Simulation summary

NiSi on a β-Ga2O3(001) substrate
functional: r²SCAN
areal energy density of the interface: 0.87 J m-2

VSb2 on a 6H-SiC(0001) substrate
functional: r²SCAN
areal energy density of the interface: 1.88 J m-2